compound  symmetry  case  method  remark  result
splitting of a free, rearranged WH5⁺ ion into neutral WH4 and a singly charged hydrogen cation  -  -  ωB97M-V//ωB97X-D3(BJ)  not checked against measurements  dissociation energy at 0 K 7.21 eV
clean Cu(111)  -  reaction [C4H9S]* + AlMe3 → Me* + [C4H9S]AlMe2 (AlMe3 = trimethylaluminium) at a full inhibitor layer of butanethiol (bound by BuSH → C4H9S* + ½ H2; 6.1 per nm²), less one molecule per cell,, lateral cell area 1.48 nm², under 10 Pa of gas  transition-state theory on optB88-vdW//r2SCAN+rVV10  not checked against measurements; with estimated vibrations  base-10 logarithm of the unimolecular rate constant from the adsorbed state in s⁻¹ at 250 °C 0.2
a-InGaZnO (In:Ga:Zn = 1:2:1)  -  O vacancy (charge +1; the missing O was bonded to 1 In, 2 Ga and 1 Zn; nearest metals Ga at 1.8 Å, Zn at 2.3 Å, Ga at 2.4 Å, In at 2.5 Å and Ga at 3.6 Å)  DFT-HSE06  not checked against measurements; a learned potential made the glass  energy relative to the average of the two neighboring charge states (positive if this form is never stable) 0.51 eV
clean (100) surface of TiN  -  reaction SiMe3(NMe2) → SiMe3* + NMe2* (SiMe3(NMe2) = (dimethylamino)trimethylsilane), lateral cell area 1.16 nm², under 10 Pa of gas  transition-state theory on r2SCAN+rVV10  this method missed its lab check on sticking probabilities; with estimated vibrations  log10(ν / s⁻¹) of the reaction out of the adsorbed state at 250 °C 12.3; base-10 logarithm of the unimolecular rate constant from the adsorbed state in s⁻¹ at 250 °C 1.2
the gas-phase reaction SiHMe(OEt)2 + NH3 → SiHMe(NH2)(OEt) + EtOH  -  -  PBE0-D3(BJ)  not checked against measurements; the barrier from the reactants' complex may be much higher  single-step enthalpy of the transition state relative to separated reactants at 298 K 100.7 kJ/mol; activation entropy ΔS‡ at 298 K and 1 bar, elementary step, referenced to the isolated reactants -163 J/(mol K)
He–Sc pair (neutral atoms, isolated)  -  most stable electronic state found within the spin-unrestricted approach  scalar-relativistic r2SCAN  -  net number of unpaired spins at a separation of 0.05 Å 5; net number of unpaired spins at a separation of 0.07 Å 5; net number of unpaired spins at a separation of 0.1 Å 5; net number of unpaired spins at a separation of 0.125 Å 5; net number of unpaired spins at a separation of 0.15 Å 3; net number of unpaired spins at a separation of 0.2 Å 3
gas-phase dissociation AuMe⁻ → Au + CH3⁻  -  -  ωB97M-V//ωB97X-D3(BJ)  not checked against measurements  dissociation energy at 0 K 3.02 eV
gas-phase dissociative ionization e⁻ + SiMe2Et → SiMe2⁺ + C2H5 + 2 e⁻  -  -  CCSD(T)//ωB97X-D3(BJ)  not checked against measurements  thermochemical onset at 0 K 10.34 eV
gaseous RhCp(NH3)⁻  -  doublet, rearranged, anion of: ammine(cyclopentadienyl)rhodium  ωB97X-D3(BJ)  the ion is at best metastable  Hirshfeld charge on Rh -0.23 e; Hirshfeld Nα − Nβ for the Rh atom 0.97
gas-phase DEA pathway of W(C2H4)(CO)4 with W(CO)4⁻ as the ionic fragment and C2H4 as the neutral fragment  -  -  r2SCAN-D4//ωB97X-D3(BJ)  not checked against measurements  thermochemical onset at 0 K -0.36 eV
N-transfer step from adsorbed NBN to the Ir(111) surface, NBN* → BN* + N*  -  -  harmonic transition-state theory on optB88-vdW//rev-vdW-DF2  the same calculation in rev-vdW-DF2 missed its lab check on barriers  200 °C forward rate constant, log10(k/s⁻¹) 2.6; 300 °C forward rate constant, log10(k/s⁻¹) 4.4; 400 °C forward rate constant, log10(k/s⁻¹) 5.7; log10 of the reverse reaction rate per site in s⁻¹ at unit coverages and 300 °C 1.2
the gas-phase dissociation AlMePh → AlPh + CH3  -  -  B2GP-PLYP-D3(BJ)//ωB97X-D3(BJ)  not checked against measurements  bond dissociation energy at 0 K 1.84 eV
2H-Se2W  P63/mmc  B on the W site, each chemical potential set to the energy per atom of the pure element  rev-vdW-DF2 with HSE06 band edges  not checked against measurements  defect formation energy E^f for a mid-gap Fermi level 4.63 eV; defect charge state q (EF at midgap) -1 e
2×1-reconstructed Si0.5Ge0.5(100) surface, one Cl per dimer atom  -  etch step Cl2(g) → Cl (held as an anion, near the surface but with no covalent bond to it) + Cl (on the site's own Si and its neighbour Ge), with the surface's Si-Ge parted (the first reaction of Cl2 near the Si-Ge back bond of (*Ge)(*GeCl)(*Si)SiCl), in-plane supercell area: 1.22 nm2  r2SCAN+rVV10  one random arrangement of the alloy  Cl···Cl separation in the transition state, a bond that is broken 2.12 angstrom; lower bound on the imaginary frequency of the transition state 82 1/cm
C  Fd-3m  coherent twin boundary with (111) as the twin plane, 2% biaxial tensile strain in the plane  DFT-r2SCAN  not checked against measurements  fault energy per unit area 182 mJ/m²
gas-phase reaction BF3 + H2S → BF2(SH) + HF  -  -  r2SCAN-D4//PBE0-D3(BJ)  not checked against measurements  ΔH_rxn at 298 K 79.2 kJ/mol
surface reaction CHCHCHC* + O* ⟶ CCHCHC* + OH* on the Ru(10-11) slab  -  -  r2SCAN+rVV10//rev-vdW-DF2  the same calculation in rev-vdW-DF2 missed its lab check  barrier height from the separately adsorbed reactants 1.48 eV
c-AsB  -  As vacancy neighboring an interstitial H atom, lowest-energy configuration for each charge state  DFT-HSE06  not checked against measurements  Ω_rel for q = +1 with EF at the valence-band maximum 3.6 Å^3; relaxation volume in charge state +1 with the Fermi level at the conduction band minimum 2.5 Å^3; dΔE_f/dε for (001) in-plane biaxial strain (positive in tension), q = +1, εF = 0 at the VBM -49 meV/%; dE_f/dε for uniaxial stress ∥ [110] (ε > 0 in tension, q = +1, EF = E_VBM, min. over orientations) -37 meV/%; max ∂E_form/∂ε for [110] uniaxial stress, tension positive, maximum taken over orientations, charge state q = +1, εF = VBM -11 meV/%
one oxygen atom introduced into the amorphous Ru37Ta37N26 structure  -  in one cell, at the highest saddle of the easiest endless path, with nearby atoms Ru 2.01, Ta 2.01, Ta 2.02 Å away  DFT-r2SCAN  a learned potential made the glass  q_Bader(O) -1.18 e; est. partial vol. of O 8.8 Å^3; maximum host-atom displacement (Ru atom) 0.86 angstrom
Se–Os pair (neutral atoms, isolated)  -  ΔE = E_pair − ΣE_atom, lowest electronic state identified  scalar-relativistic PBE0  not checked against measurements  interaction energy at a separation of 0.35 Å 8831.8 eV; interaction energy at a separation of 0.4 Å 6041.3 eV; interaction energy at a separation of 0.45 Å 4262.1 eV; interaction energy at a separation of 0.5 Å 3050.8 eV; interaction energy at a separation of 0.6 Å 1592.9 eV; interaction energy at a separation of 0.7 Å 888.0 eV
amorphous InGaZnO4 cooled from the melt at 3 K/ps  -  In atom (bonded to 6 O; 3.93 Å from the defect) at an O vacancy holding one H (charge +1; as H on metal; the missing O was bonded to 3 In; nearest metals In at 1.9 Å, In at 2.2 Å, In at 2.3 Å, Ga at 2.9 Å and Ga at 3.5 Å)  HSE06 on r2SCAN geometries  such values missed their lab check, which had only other elements; a learned potential made the glass  ¹¹⁵In C_Q -143 MHz
gaseous ZrFCl3  -  name: trichlorofluorozirconium  binary-encounter-Bethe (BEB) theory on Hartree-Fock orbitals with an ωB97M-V threshold  not checked against measurements; Hartree-Fock's electronic state may differ from DFT's  electron collisional ionisation rate coefficient in a Maxwellian plasma with kT_e = 2 eV 1.2e-16 m³/s; electron collisional ionisation rate coefficient in a Maxwellian plasma with kT_e = 3 eV 1.5e-15 m³/s; electron collisional ionisation rate coefficient in a Maxwellian plasma with kT_e = 5 eV 1.3e-14 m³/s; electron collisional ionisation rate coefficient in a Maxwellian plasma with kT_e = 10 eV 7.9e-14 m³/s
fragmentation of the vapor-phase THF complex SnCl2(C4H8O) on electron capture into a SnCl2⁻ ion and a THF molecule  -  thf: tetrahydrofuran  B2GP-PLYP-D3(BJ)//ωB97X-D3(BJ)  not checked against measurements  thermochemical onset at 0 K -0.63 eV
a-InGaZnO (In:Ga:Zn = 2:1:2)  -  O atom (bonded to 3 In and 1 Ga; 3.16 Å from the defect) at an O vacancy holding one H (charge -1; as H on metal; the missing O was bonded to 3 In and 1 Ga; nearest metals Ga at 1.6 Å, In at 2.2 Å, In at 2.4 Å, In at 2.5 Å and Ga at 3.4 Å)  DFT-r2SCAN  such values missed their lab check; a learned potential made the glass; it may ionize in a larger cell; metals trap two of the electrons, and in HSE06 such forms are almost never as stable as charge +1; includes a lasting rearrangement of the glass  ¹⁷O C_Q -2.55 MHz; quadrupole asymmetry parameter η 0.84
bare AlN (10-10) substrate  -  O atom (bonded to H and O; donating an H bond to N) of intact adsorbed H2O2, surface coverage 1.08 nm⁻²  HSE06 ΔSCF on r2SCAN+rVV10 geometries  not checked against measurements; at best metastable, as a reacted form is lower; less sure, as electrons probably drifted into a level that the hole pulls down  O 1s XPS chemical shift vs. O bonded to both H and O in the free H2O2 molecule -3.25 eV
a free-standing (110) film of 10 cation layers cut from rock salt (Fm-3m) MgO  -  2×2 cell, with 1 × (3 O replaced by 2 N) on each face per 50 Å² cell  r2SCAN+rVV10  not checked against measurements; the k-mesh can miss a band edge  χ (bulk CBM, two-surface average) -0.07 eV
dissociative electron attachment to gas-phase CF3Br yielding Br⁻ and CF3  -  -  r2SCAN-D4//ωB97X-D3(BJ)  not checked against measurements  thermochemical onset at 0 K -0.42 eV
CuAu-I ordered In0.5Ga0.5As  -  migration of the Ag interstitial, an ordered alloy, path: the lowest for long-range travel, charge +1  DFT-PBEsol  a rival form or path lies close; not checked against measurements  ΔP_min, lowest principal value of the transition-state elastic dipole tensor less the orientational average of the ground-state one (P > 0 for expansion) -0.4 eV; ΔP2 (ΔP1 ≤ ΔP2 ≤ ΔP3), principal values of the saddle-point elastic dipole minus the orientation-averaged ground-state dipole, positive = expansive 1.5 eV; maximum eigenvalue of the elastic dipole difference P_saddle − ⟨Pgs⟩, with ⟨ ⟩ the average over orientations (positive = expansive) 2.8 eV
the gas-phase reaction HfCl3(NEtMe) → HfCl3 + NEtMe  -  -  a collision-limit estimate on CCSD(T)//PBE0-D3(BJ)  not checked against measurements  log10 of the upper limit to the high-pressure-limit rate constant (s⁻¹) at 200 °C -26.2; log10 of the upper limit to the high-pressure-limit rate constant (s⁻¹) at 300 °C -18.3; log10 of the upper limit to the high-pressure-limit rate constant (s⁻¹) at 400 °C -12.7
elementary step *AlBr + *H → *Al + *HBr on the Al-terminated (110) surface of Al3Ti  -  -  RPBE//rev-vdW-DF2  this method puts whole depositions too far uphill  energy change of the surface reaction, each species adsorbed on its own 1.48 eV
BPSG (Si28B6P4O75 model, Si:B:P = 14:3:2)  -  one CO molecule  transition-state theory on rev-vdW-DF2 on r2SCAN+rVV10 geometries  not checked against measurements; the glass is a bond-switching model; uncertain by an order of magnitude or more; a real film may be far more permeable; in some cells what the saddle joins is unconfirmed, or the top is approximate, as no saddle converged  lg P at 25 °C (permeability P in mol/(m·s·Pa), dilute permeant, median over 5 cells) -30.1; lg P at 200 °C (permeability P in mol/(m·s·Pa), dilute permeant, median over 5 cells) -24.6; lg P at 400 °C (permeability P in mol/(m·s·Pa), dilute permeant, median over 5 cells) -21.8; lg P at 900 °C (permeability P in mol/(m·s·Pa), dilute permeant, median over 5 cells) -18.8
the aqueous cleavage of the Zr-O bond of Zr(OH)3-OZr(OH)3 (a cluster model of ZrO2) by H2PO4⁻  -  3 further explicit waters, etchant at 1 mol/L, a path on which the metal first binds the new group  PBE0-D3(BJ)/SMD//B3LYP-D4  this method missed its lab check; includes the metal's uptake of water; the metal may hold too few waters; forms with a further bridge, which can be much lower, were left out  Gibbs free energy of the reactant complex relative to the separated reactants at 25 °C -44.7 kJ/mol; first transition-state free energy referenced to the reactants at infinite separation (zirconium–oxygen bond formation, 25 °C) -28.0 kJ/mol; relative free energy ΔG of IM1 at 25 °C (bond still intact, new ligand other than water at the metal centre, separated reactants taken as zero) -92.9 kJ/mol; Gibbs energy ΔG of transition state 2 (transfer of hydrogen) relative to the infinitely separated reactants at 25 °C -61.6 kJ/mol; ΔG(separated reactants → Int2) at 25 °C, with the bond still intact and a new ligand other than water on the metal -82.2 kJ/mol; ΔG(isolated reactants → TS3) at 25 °C with the Zr-O bond forming in TS3 -79.1 kJ/mol